With HSE06 ΔSCF, we obtain for an O atom (bonded to 3 Al at 1.79 to 1.85 Å; 2.5 Å from the defect's centre; 5.3 Å into the amorphous Al2O3 from the other interface) at an O vacancy (charge 0; 5.2 Å into the amorphous Al2O3 from the interface) in a stack of amorphous Al2O3 on amorphous In3GaZn2O8 (remark: atoms' shifts narrowly missed their lab check; one small model of the interface) a ΔBE(O 1s) vs. the interior mean of defect-free amorphous Al2O3 of 0.04 eV.
With r²SCAN ΔSCF, we obtain for an O atom (neighbours Ga at 1.80 Å (which has 4 O), Ga at 1.81 Å (4 O), Ga at 2.00 Å (4 O); 2.34 Å from the defect) at interstitial H (charge -1; as H on metal; nearest metals Ga at 1.6 Å, Zn at 1.8 Å, Ga at 2.8 Å, Ga at 2.9 Å and Ga at 3.0 Å) in non-crystalline In–Ga–Zn oxide with [In]:[Ga]:[Zn] = 1:4:1 (remark: not checked against measurements; a learned potential made the glass; usually not the lowest form at this charge; without the cell's charged background, about 0.2 eV higher per unit of positive charge) an O 1s binding energy relative to the average for oxygen in the defect-free film of -0.14 eV.